Computed values

Calculations on MgZn3Se3Te (R3m) with DFT (LDA) (remark: doubtful: it includes the strain energy of another functional's geometry) yield a formation energy of -0.70 eV/atom. With hybrid DFT (HSE06), we obtain for Ti2TaGe (P4/mmm) (remark: doubtful: it includes the strain energy of another functional's geometry) a formation energy of -0.41 eV/atom. With TM, we obtain for a 2D slab of Pt3PdSe8 (R-3m) (layer count 1) (remark: doubtful: it includes the strain energy of another functional's geometry) a formation energy of -0.28 eV/atom. With SOGGA, we obtain for Pd8Cu2In (C2/m) (remark: doubtful: it includes the strain energy of another functional's geometry) a formation energy of -0.20 eV/atom. With DFT (LDA), we obtain for RuAl2 (Fddd) (remark: doubtful: it includes the strain energy of another functional's geometry) a formation energy of -0.69 eV/atom. With MACE-MPA-0 (machine-learned potential), we obtain for GeCr2VS6 (R3) a formation energy of -0.58 eV/atom. With SevenNet-0 (machine-learned potential), we obtain for Ta3Mo4Cr (P4/mmm) a formation energy of -0.18 eV/atom. Calculations on MnAu6Ag2 (C2/m) with MS-B86bl (remark: doubtful: it includes the strain energy of another functional's geometry) yield a formation energy of -0.14 eV/atom. With r2SCAN+rVV10, we obtain for a sheet of La2PbI2 (P-3m1) (1 layer) a formation energy of -1.50 eV/atom. Calculations on Cd2MgZn3O6 (Cm) with DFT-PBEsol yield a formation energy of -1.52 eV/atom. Calculations on Rb2Cu2Mn2TeS3 (C2) with hybrid DFT (HSE06) (remark: not the ground state) yield a formation energy of -0.95 eV/atom. With WC, we obtain for Pd2AgAuSb8 (I4/mmm) (remark: doubtful: it includes the strain energy of another functional's geometry) a formation energy of -0.10 eV/atom. With r2SCAN+rVV10, we obtain for Mg2In3 (R-3m) a formation energy of -0.09 eV/atom. With DFT (r2SCAN), we obtain for MgYPdAu (F-43m) a formation energy of -0.80 eV/atom. Calculations on a 2D slab of HfZr2S3Se3 (Cm) (layer count 1) with rev-vdW-DF2 yield a formation energy of -1.46 eV/atom. Calculations on Ba2CuZn7 (P-4m2) with DFT (r2SCAN) yield a formation energy of -0.16 eV/atom. Calculations on Zn2Al3InSi2N8 (C2) with SevenNet-0+D3(BJ) (machine-learned potential) yield a formation energy of -1.00 eV/atom. Calculations on a sheet of HfTi2Te6 (P-31m) (1 layer) with PET-MAD-S 1.6 (machine-learned potential) (remark: doubtful: it includes the strain energy of another functional's geometry) yield a formation energy of -0.85 eV/atom. Calculations on Mg2SbAsSe6 (R3) with SCAN+rVV10 (remark: doubtful: it includes the strain energy of another functional's geometry) yield a formation energy of -0.57 eV/atom. Calculations on Mg3PtPd2 (P4/mmm) with MACE-MPA-0 (machine-learned potential) (remark: doubtful: it relaxed to a cell whose proportions differ from the given one's by over 8%) yield a formation energy of -0.78 eV/atom. With DFT-PBEsol, we obtain for VNbO4 (Pmma) a formation energy of -2.45 eV/atom. With DFT-PBEsol, we obtain for SrAl2Te4 (I422) a formation energy of -0.80 eV/atom. With MACE-MPA-0 (machine-learned potential), we obtain for Ba2AuO4 (I4/mmm) a formation energy of -1.72 eV/atom. Calculations on Pb2GeO4 (Fddd) with hybrid DFT (HSE06) yield a formation energy of -1.35 eV/atom. With DFT (LDA), we obtain for Rh4Cu2Ag3 (Immm) a formation energy of 0.24 eV/atom. With SevenNet-0 (machine-learned potential), we obtain for CoRh2SeS3 (R-3m) a formation energy of -0.42 eV/atom. With rVV10, we obtain for a 2D slab of CoFCl (P21/m) (layer count 1) a formation energy of -1.23 eV/atom. Calculations on Ga2BP3 (Cm) with DFT-PBEsol yield a formation energy of -0.26 eV/atom. Calculations on NbSn2TeS3Se2 (Cm) with r2SCAN+D3(BJ) yield a formation energy of -0.60 eV/atom. With vdW-DF2, we obtain for SnSi3As4S4 (P1) a formation energy of -0.28 eV/atom. With AM05, we obtain for Ca4AsP7 (Cm) (remark: doubtful: it includes the strain energy of another functional's geometry) a formation energy of -0.75 eV/atom. Calculations on BaAuO2 (P63/mmc) with MACE-MPA-0 (machine-learned potential) yield a formation energy of -1.52 eV/atom.